DFT results

With r2SCAN, without spin-orbit coupling, over all directions, we obtain for pyrochlore Bi2Ti2O7 an electron effective mass of 1.86 m_0.

Calculations on Sc2SnSe4 (Cmcm) with r2SCAN+rVV10 with the gap of HSE06, with independent particles yield an Im(ñ) of the film at 365 nm of 1.54 and an index of refraction of the film at 365 nm of 3.94.

With r2SCAN, we obtain for NaGdTi2O6 (Cmcm) a volume per atom of 11.1 Å3/atom.

With r2SCAN+rVV10, we obtain for In7AlAs8 (F-43m) a density ρ of 5.42 g/cm^3, an energy above the convex hull of competing phases of 8 meV per atom and a cohesive energy of 3.31 eV per atom.